Computed values

Task: estimate the DFT (PBEsol) result for nickel disilicide in Fm-3m, no. 225 (+2% [110] uniaxial strain).
Answer: resistivity ρ at 300 K 11.0 μΩ cm
Measurements on unstrained NiSi2 (Fm-3m) find a resistivity of 50 μΩ cm (approximate value, silicide formed at 750 C).

Q: What does DFT-LDA give for AgTi2As3 in P-4m2?
A: The average volume per atom is 16.4 A^3/atom.

Task: estimate the DFT-LDA result for TiTe2 in Fd-3m.
Answer: DOS within ~0.4 eV of EF 0.521 states/eV per atom

Q: What does r2SCAN+D3(BJ) give for KNa3H2O2Cl2 in Pm, no. 6 (remark: doubtful: it includes the strain energy of another functional's geometry)?
A: The mixing energy relative to K2HOCl and Na2HOCl in the P21/m structure is 19.48 meV per atom.

Q: What does N12 give for Na2TlInBr4 in P2/m, no. 10?
A: The bulk elastic modulus is 19 GPa.

Q: What does PET-OMAD-S (machine-learned potential) give for Mg3ZnGe2O8 in R-3m, no. 166?
A: The elastic stiffness constant C44 is 88.19 GPa, the Poisson's ratio (Voigt–Reuss–Hill average) is 0.271, the aggregate compressional wave velocity VP is 7.824 km/s, the speed of sound (shear waves, polycrystal) is 4.384 km/s and the θD from elastic constants is 670.8 K.

Task: estimate the rVV10 result for HfWSe2Te2 in P3m1, no. 156 (lattice parameters set to VWSe2Te2 values).
Answer: wavenumber of the lowest-lying optical phonon at the Brillouin zone centre (negative if imaginary) 23.08 cm^-1

Q: What does TM give for CuZn3Te4 in P-43m (+2% biaxial strain in the (110) plane, other dimensions held)?
A: The DOS within ~0.2 eV of EF is 0.548 states/eV per atom.

Task: estimate the r2SCAN meta-GGA result for HfW2N2 in Immm.
Answer: density 15.95 g/cc, mean nearest-neighbour (NN) spacing 2.191 angstrom, length of lattice vector a 3.009 angstrom, lattice constant b 4.313 angstrom, length of lattice vector c 9.213 angstrom and average of the 4 shortest interatomic distances from the W site 2.189 angstrom

Task: estimate the PET-OMAD-S (machine-learned potential) result for CaPtH4 in Immm, no. 71 (remark: doubtful: it relaxed to a cell whose proportions differ from the given one's by over 8%).
Answer: average volume per atom 10.4 A^3/atom

Task: estimate the rVV10 result for TeP2O6F2 in P-3, no. 147 (-1% biaxial strain parallel to (0001)).
Answer: average volume per atom 14.4 A^3/atom

Q: What does r2SCAN meta-GGA give for Sc2InN3 in P-3m1, no. 164 (remark: without LO-TO splitting)?
A: The ω_max(Γ) is 632 cm^-1.

Q: What does DFT (PBEsol) give for VReSb4 in Cm?
A: The bulk elastic modulus is 112 GPa.

Q: What does r2SCAN meta-GGA give for CaCo2SiPb in I4mm, no. 107?
A: The wavenumber of the lowest-lying optical phonon at the Brillouin zone centre (negative if imaginary) is 119.6 cm^-1.

Task: estimate the HSE06+D3 result for BiSeBr in P63mc.
Answer: computed band gap 1.96 eV
In the lab, BiSeBr (Pnma) shows an optical gap of 1.54 eV (light polarised E perpendicular to c).

Q: What does HSE06+D3(BJ) give for W4S3Se5 in P3m1 (+2.4% biaxial strain in the (0001) plane)?
A: The computed Eg^dir is 0.797 eV.

Q: What does r2SCAN meta-GGA give for Ga3AlAsSb2P in Pm?
A: The length of lattice vector a is 5.831 angstrom, the lattice constant b is 4.136 angstrom, the length of lattice vector c is 8.288 angstrom, the density is 4.865 g/cc, the mean nearest-neighbour (NN) spacing is 2.462 angstrom and the lattice parameter β (conventional cell) is 90.14 degrees.

Q: What does B3LYP give for Cd4HgSeTe4 in I-4, no. 82?
A: The computed Eg^dir is 1.329 eV.

Q: What does DFT (PBEsol) give for Ga4P2AsSb in Pmm2, no. 25 (remark: without LO-TO splitting)?
A: The ω_max(Γ) is 336 cm^-1.

Task: estimate the DFT (PBEsol) result for AuNiO2 in R-3m.
Answer: DOS within ~0.4 eV of EF 0.546 states/eV per atom, spin polarisation of the electronic states near the Fermi level 50.67 %, highest Γ-point phonon frequency of the simulation cell 581.2 cm^-1 and highest spin moment of any atom 0.709 μ_B

Q: What does r2SCAN+rVV10 give for Cs2K2ZnP2 in R-3m (+0.75% biaxial strain in the (11-20) plane)?
A: The computed band gap is 1.18 eV.

Q: What does HSE06 hybrid DFT give for Ca4Cu in Pm-3m?
A: The average volume per atom is 38.3 A^3/atom.

Q: What does PET-OMat-S (machine-learned potential) give for Ta6NiPt3 in Amm2, no. 38?
A: The average volume per atom is 16.8 A^3/atom.

Task: estimate the r2SCAN meta-GGA result for YZrZn2 in Fm-3m.
Answer: dimensionless electron–phonon coupling λel-ph 0.463 and average distance an electron travels between collisions at room temperature 2.586 nm

Q: What does DFT (PBEsol) give for YScCu2O4 in P-3m1, no. 164?
A: The static dielectric constant κ is 13.8.

Q: What does HSEsol give for L12 PtNi3?
A: The average volume per atom is 12.1 A^3/atom.

Task: estimate the DFT-LDA result for BeZn2HgTe4 in P-42m, no. 111.
Answer: average volume per atom 27.1 A^3/atom

Task: estimate the r2SCAN meta-GGA result for NaBaYWO6 in F-43m, no. 216.
Answer: heat of formation -2.97 eV/atom

Q: What does DFT (PBEsol) give for cupric sulfide in P42/mmc, no. 131?
A: The computed band gap is 0.00 eV.

Q: What does r2SCAN meta-GGA give for Pd5Sn in C2/m, no. 12?
A: The DOS within ~0.2 eV of EF is 0.514 states/eV per atom.

Task: estimate the DFT-LDA result for Ga2AlNSb2 in P3m1, no. 156 (remark: without LO-TO splitting).
Answer: ω_max(Γ) 589 cm^-1

Q: What does r2SCAN+SOC give for TlCu2Bi in Pmmn?
A: The DOS within ~0.2 eV of EF is 0.370 states/eV per atom.